| crystal | symmetry | method | remark | largest local moment [μB] | saturation magnetization [T] | absolute value of the spin polarization at E_F [%] | energy advantage of parallel spin alignment over the best alternative arrangement [meV per magnetic atom] |
|---|---|---|---|---|---|---|---|
| Cd31TiO16Te16 | #5 | r2SCAN | the magnetic order is undecided | 0.54 | 0.01 | 1 | 0.0 |